Simulation summary

We ran DFT-PBEsol on GeSi4C5 (Imm2) (at 4 GPa) and found that its cell parameter a is 3.093 angstrom, its cell parameter along the b axis is 15.47 angstrom, its cell length c is 4.371 angstrom, its crystal density is 3.892 g/cm3, its mean distance to the closest neighbouring atom is 1.880 angstrom and its average of the 4 shortest interatomic distances from the Ge site is 1.951 angstrom.